First-principles data

We ran r2SCAN on an O atom (bonded to 4 In; 2.76 Å from the defect) at an O vacancy with one H 2.4 Å away (charge -1; as H on metal; the missing O was bonded to 1 In and 2 Zn; the metals nearest to the vacant site are Zn at 1.5 Å, Zn at 1.6 Å, In at 2.4 Å, Zn at 2.8 Å and Zn at 2.9 Å) in a-InGaZnO (In:Ga:Zn = 5:1:6) (remark: not checked against measurements; a learned potential made the glass; it may ionize in a larger cell; metals trap two of the electrons, and in HSE06 such forms are almost never as stable as charge +1; without the cell's charged background, about 0.2 eV higher per unit of positive charge; with the core hole its sign may differ) and found that its initial-state O 1s binding energy relative to the average for oxygen in the defect-free film is 0.34 eV and its defect-induced initial-state shift in the O 1s binding energy of the same atom is 0.29 eV.
We ran PBEsol on r2SCAN geometries on vacancy-mediated migration of Na in titanium silicocarbide (Ti₃SiC₂) (P6₃/mmc) (on the Si sublattice, in a pair with one Si vacancy) (remark: the same calculation in r2SCAN missed its lab check) and found that its Ea for diffusion at constant cv is 0.97 eV.
When the band of the O-H stretch of weakly hydrogen-bonded OH bonded to two Hf (the higher in wavenumber of 2 such; 2 modes per cell) at the reacting site after the step O-H* + HfCl4 → O-HfCl3* + HCl on amorphous HfO2 with 6.7 OH per nm² (1.2 nm² cell) is calculated with r2SCAN+rVV10 (remark: such values missed their lab check in r2SCAN+rVV10; one small patch, and a learned potential made the glass; the product may have lower forms; rough for a hydrogen-bonded group), the anharmonic frequency (Morse estimate) is 3543 1/cm.
When Li substituting for Ga adjacent to a F interstitial defect (Li_Ga–Fᵢ) in gallium(III) nitride (GaN) (total magnetization (μB): 1 for q = 0, 0 for q = -1) is calculated with r2SCAN (remark: the same atoms are lower as another defect), the generalised configuration coordinate offset ΔQ between the 0 and -1 charge states is 1.71 amu^½ Å and the largest shift in atomic position between the relaxed 0 and -1 charge states is 0.18 Å.
We ran PBEsol on HSE06 geometries on Mg substituting for Si adjacent to O substituting for C (MgSi–OC) in 4H-carborundum (4H polytype, charge +1, spin 1/2, on the hexagonal site of C and the quasi-cubic site of Si, about C1 symmetry, nucleus: Si with 4 C at 1.86 to 1.90 Å, 1.86 Å from the atom with the most spin) and found that its net unpaired spin inside the atomic Voronoi polyhedron is 0.010 electrons.
We ran harmonic transition-state theory on RPBE//rev-vdW-DF2 on *CF₂ → *CF + *F over Pt(111) and found that its log10 k_fwd (s⁻¹) at 200 °C is 4.1, its log10 k_fwd (s⁻¹) at 300 °C is 5.7, its log10 k_fwd (s⁻¹) at 400 °C is 6.8 and its log10 of the site-normalized backward rate constant in s⁻¹ at unit coverages, 300 °C is 5.3.
We ran binary-encounter-Bethe (BEB) theory on G0W0 levels//ωB97X-D3(BJ) on gaseous Si(O)Me2 (name: dimethyloxosilicon) (remark: not checked against measurements) and found that its electron energy at the ionization cross section maximum is 75 eV.
When interstitial P in MgZnSe2 (P-4m2) (an ordered alloy) is calculated with r2SCAN+rVV10 (remark: the guest may have taken a host atom's site), the QTAIM charge of the P atom with the defect in the +3 charge state is 0.36 e.
We ran r2SCAN+rVV10 on the reaction O-H* + O-Ti(C5Me5)(OMe)2* → (O)2Ti(C5Me5)(OMe)* + MeOH (later ligand exchange; following O-H* + Ti(C5Me5)(OMe)3 → O-Ti(C5Me5)(OMe)2* + MeOH; the grafted Ti is bonded to one O of the surface) on a-SiO₂ surface with an areal OH density of 4.1 × 10¹⁴ cm⁻² (periodic cell with a 1.45 nm² cross section) (remark: not checked against measurements; may be largely strain; one patch of a glass that a learned potential made) and found that its energy of the separated products relative to the initial state is 1.05 eV, its surface reaction energy before desorption of the gaseous product is 0.92 eV and its desorption energy of the gas-phase product is 0.13 eV.
When a single F-for-O substitution in an amorphous oxide with cation composition In:Ga:Zn = 2:3:1 (3-fold O site, pre-defect distances 1.86/1.87 Å to Ga and 2.30 Å to In) is calculated with DD-PBE0 (remark: a learned potential made the glass; not checked against measurements; one site in one model; one of its charges may have a lower form; includes a lasting rearrangement of the glass), the trap depth Ec − Et (-1/+1) is -0.21 eV.
We ran RPBE on rescaled rev-vdW-DF2 geometries on antisite ruthenium on the aluminum sublattice of RuAl at 2.1 Å depth from the Al/Ru-terminated (110) surface (remark: the same calculation in rev-vdW-DF2 missed its lab check on pure metals; magnetic, but relaxed without spin; reference state: magnetic, but relaxed without spin) and found that its ΔE_seg (this site minus the equivalent site at 4.2 Å depth) is 0.00 eV.
When initially bare NiAl(110), after adsorbing 17.3 F per nm² (0.92 nm² cell) is calculated with r2SCAN+rVV10 (remark: a rebuilt layer, which a real surface needn't reach), the mean net Bader charge before modification, lifted surface Al atoms bonded to 3 added F atoms is 1.76 e, the mean Bader charge of lifted surface Al bonded to 3 F from the added atoms, after modification is 2.28 e, the mean d(Al–Ni) of intact back bonds before modification (lifted surface Al bearing 3 added F) is 2.431 Å and the mean intact Al–Ni back-bond length after modification for a raised surface Al atom bound to 3 added F is 2.497 Å.
We ran r2SCAN+rVV10 on perovskite LaLuO3 ((111) film at -2% biaxial strain, space group P21/c, pseudocubic axes a ≤ b ≤ c) (remark: not checked against measurements) and found that its lattice parameter a is 4.093 Å, its unit cell parameter b is 4.142 Å, its c lattice parameter is 4.142 Å, its Vf.u. is 70.13 Å^3, its mean interoctahedral B–X–B bond angle is 143.1 deg and its maximum absolute deviation of the lattice angles α, β, γ from 90° is 2.1 deg.
When the Si₃H₈* → SiH₃SiH₂* + SiH₃* step on Si-terminated CoSi₂(111) already holding 6.3 CH₂CHCH₂* per nm² (simulation cell of 1.12 nm² in the surface plane) is calculated with harmonic transition-state theory on r2SCAN+rVV10//rev-vdW-DF2 (remark: the same calculation in rev-vdW-DF2 missed its lab check on clean surfaces' barriers; the surface itself rearranges; the search may have missed a lower arrangement of the layer; no saddle, and the path may rise further), the log10 k_fwd (s⁻¹) at 200 °C is -16.3, the log10 k_fwd (s⁻¹) at 300 °C is -10.9, the log10 k_fwd (s⁻¹) at 400 °C is -7.2 and the base-10 logarithm of the reaction probability per incident gas molecule at 300 °C, if not blocked by the layer is -23.6.
When the reaction Sb(CH3)3(g) → Sb(CH3)2* + CH3* (dissociative adsorption; Sb(CH3)2 goes to the As atom and CH3 to the Ga atom) at two top atoms that face each other across a trough (bare Ga and bare As) on GaAs(110) surface without adsorbates (1.35 nm² slab cell) is calculated with r2SCAN+rVV10, the change in activation energy on including ZPE, with the adsorbed state as the initial state is -0.03 eV, the ΔE_ZPE of the TS with respect to the separated reactants is -0.01 eV, the zero-point energy correction to the adsorption energy before reaction is 0.02 eV and the change in zero-point energy from the separated reactants to the product is -0.01 eV.
We ran HSE06 (relaxed in HSE06) on Cl on O's site in amorphous InGaZnO4 of low density (5.53 g/cm³) (at an O site originally bonded to Zn at 2.07 Å, In at 2.09 Å, In at 2.15 Å, Zn at 2.17 Å, Fermi level at the conduction band minimum, against ½Cl2 and ½O2) (remark: a learned potential made the glass; not checked against measurements; one site in one model; includes a lasting rearrangement of the glass) and found that its ΔEf (charge +1) is 1.66 eV.